Simulation summary

Al3BN2P2 (P-4m2) (+2.4% biaxial strain in the (001) plane) was studied in PET-OMat-S+D3(BJ) (machine-learned potential) (remark: without LO-TO splitting), where its highest zone-center phonon equals 699 cm-1.

Within GGA-PBEsol, ZnCd3STe3 (P3m1) (remark: without LO-TO splitting) is found to have a highest zone-center phonon of 274 cm-1.

Within PET-OMAD-S+D3(BJ) (machine-learned potential), Cd2Al2Se3Te2 (P-3m1) (remark: without LO-TO splitting) is found to have a highest zone-center phonon of 458 cm-1.

Within GGA-PBEsol, LaScGa2 (P4/mmm) (remark: without LO-TO splitting) is found to have a highest zone-center phonon of 201 cm-1.

CaZnGa2Al (I-4m2) (+3% biaxial strain in the (001) plane) was studied in GGA-PBEsol (remark: without LO-TO splitting), where its highest zone-center phonon equals 264 cm-1.

CaRuPtSi2 (I-4m2) was studied in GGA-PBEsol (remark: without LO-TO splitting), where its highest zone-center phonon equals 440 cm-1.

Ag2ZnTiS4 (I-4) was studied in SevenNet-0 (machine-learned potential) (remark: without LO-TO splitting), where its highest zone-center phonon equals 375 cm-1.

CsLiZnF6 (P312) (+3% shear strain between [11-20] and [1-100]) was studied in r²SCAN (remark: without LO-TO splitting), where its highest zone-center phonon equals 497 cm-1.